{"compound": "orthorhombic AlGe2Sm2", "space_group": "Immm", "method": "PET-OMat, Reuss's bound at 300 K, on a structure that the potential relaxed and DFT didn't", "K_R (300 K, MLIP) [GPa]": 68.5}
{"compound": "orthorhombic ISeY", "space_group": "Pmmn", "method": "a calculation of effective masses (r²SCAN on HSE06+D3's structure, without spin-orbit coupling)", "m_h* along the lightest direction [m_e]": 0.66, "effective hole mass m_h* along the direction of largest mass [m_e]": 1.06, "splitting between the top two valence bands at the VBM [eV]": 0.65, "minimum energy separation to the next conduction band for states near the CBM [eV]": 0.00, "smallest energy separation to the next band among states near the valence band maximum [eV]": 0.00}
{"compound": "orthorhombic B2O6Zn3", "space_group": "Pnnm", "method": "r2SCAN", "DOS effective mass of electrons m_de [m_e]": 0.40, "lightest principal electron mass [m_e]": 0.35, "m*_e along the heaviest axis [m_e]": 0.44, "vertical energy gap from the conduction band edge to the next band up [eV]": 1.61, "DOS effective mass m_d* for holes [m_e]": 1.93, "m_h* along the lightest direction [m_e]": 0.75}
{"compound": "hexagonal CsI3Sc", "space_group": "P6_3/mmc", "method": "r²SCAN+rVV10", "atomic volume [Å^3/atom]": 39}
{"compound": "tetragonal Rh2SnTa", "space_group": "I4/mmm", "method": "r2SCAN", "atomic volume [Å^3/atom]": 16}
{"compound": "tetragonal Ca4NO4Y", "space_group": "I4/mmm", "method": "r²SCAN+rVV10", "computed band-gap energy [eV]": 1.3}
{"compound": "KHClF", "space_group": "Ima2", "method": "HSE06", "computed band-gap energy [eV]": 6.5}
{"compound": "Ga3P3Se2S10", "space_group": "P1", "method": "r²SCAN+rVV10", "electron effective mass m* [m_e]": 0.91}
{"compound": "La2AgSBr5", "space_group": "Cm", "method": "r2SCAN", "ε_∞ (r2SCAN)": 4.58}
{"compound": "rhombohedral Na2S", "space_group": "R3m", "method": "r²SCAN, of the electrons alone, at long wavelengths", "birefringence": 0.016, "optical index n": 1.838}
{"compound": "monoclinic BaGa2Ge2O8", "space_group": "C2/c", "method": "r2SCAN", "electron effective mass m* [m_e]": 0.42}
{"compound": "orthorhombic Au2Br3ClZn", "space_group": "Ima2", "method": "r²SCAN+rVV10", "computed smallest direct band-gap energy E_g,dir [eV]": 3.01}
{"compound": "kesterite-type Ag2GeSe4Zn", "method": "r²SCAN+rVV10", "DOS effective mass of electrons m_de [m_e]": 0.10, "lightest principal electron mass [m_e]": 0.10, "m*_e along the heaviest axis [m_e]": 0.11, "vertical energy gap from the conduction band edge to the next band up [eV]": 1.82, "DOS effective mass m_d* for holes [m_e]": 0.66, "m_h* along the lightest direction [m_e]": 0.34}
{"compound": "tetragonal CdPt", "space_group": "P4/mmm", "method": "PBEsol", "ρ(300 K) for 8 nm × 8 nm wire [micro-ohm cm]": 14.1}
{"compound": "tetragonal NPdSr", "space_group": "P4_2/mmc", "method": "r2SCAN", "E_form [eV per atom]": -0.6}
{"compound": "rhombohedral AlO2Pd", "space_group": "R-3m", "method": "PBE", "density [g/cm3]": 6.43, "energy relative to competing phases [meV/atom]": -3, "cohesive energy (E_coh) [eV per atom]": 5.33, "density of states at the Fermi level [per eV per atom]": 0.12}
{"compound": "hexagonal CuGeY", "space_group": "P6_3/mmc", "method": "r2SCAN", "atomic volume [Å^3/atom]": 19}
{"compound": "Li2SrNi2N2", "space_group": "Cmmm", "method": "r²SCAN+rVV10, from the Fermi surface", "mean free-carrier plasma frequency ω_pl [eV]": 4.71}
{"compound": "tetragonal H2NaPd2", "space_group": "I4/mmm", "method": "r2SCAN", "atomic volume [Å^3/atom]": 11}
{"compound": "tetragonal Li3P2", "space_group": "I4/mmm", "method": "r2SCAN", "atomic volume [Å^3/atom]": 16}
{"compound": "PbSnS2", "space_group": "P21/m", "method": "derived from perturbation theory for the dielectric response (r²SCAN)", "in-plane birefringence": 0.197}
{"compound": "trigonal In4Lu2O9", "space_group": "P-3c1", "method": "an optimally tuned hybrid with spin-orbit coupling", "computed band-gap energy [eV]": 4.4}
{"compound": "tetragonal CdGaInTe4", "space_group": "I-4", "method": "r²SCAN+rVV10 with independent particles and r²SCAN+rVV10's gap", "high-frequency dielectric constant ε_∞ in the independent-particle approximation": 8.93, "spread of the absorption onset energy E_onset between polarisations [eV]": 0.22}
{"compound": "tetragonal C2ScTa", "space_group": "I4_1/amd", "method": "r2SCAN", "magnetic moment [μB/atom]": 0.0}
{"compound": "hexagonal CaPPt", "space_group": "P6_3/mmc", "method": "r²SCAN+rVV10", "solar absorptance α_s (flat surface) [%]": 45, "plasmonic quality factor −ε_1/ε_2 at 633 nm": 1.25, "reflectance at 633 nm [%]": 62}
{"compound": "orthorhombic Ca4Ge2MgN6", "space_group": "Fddd", "method": "r2SCAN", "magnetic moment [μB/atom]": 0.0}
{"compound": "monoclinic FO2V", "space_group": "Cc", "method": "r²SCAN+rVV10", "density [g/cm3]": 3.65, "energy relative to competing phases [meV/atom]": 51, "cohesive energy (E_coh) [eV per atom]": 5.50}
{"compound": "Ti2O3(TeO3)", "space_group": "P31m", "method": "HSE06", "computed smallest direct band-gap energy E_g,dir [eV]": 3.32}
{"compound": "cubic GaLi2Tb", "space_group": "Fm-3m", "method": "HSE06", "remark": "4f levels left out", "computed band-gap energy [eV]": 0.0}
{"compound": "NbZn2Ga", "space_group": "P42/mmc", "method": "r2SCAN", "density [g/cm3]": 8.14, "cohesive energy (E_coh) [eV per atom]": 3.37, "density of states at the Fermi level [per eV per atom]": 0.211}
{"compound": "PbLaO2Cl", "space_group": "P4/mmm", "method": "r2SCAN", "magnetic moment [μB/atom]": 0.0}
{"compound": "rhombohedral CdCl2", "space_group": "R-3m", "method": "r²SCAN+rVV10", "E_form [eV per atom]": -1.4, "measured": "formation enthalpy -389 kJ/mol (298 K)"}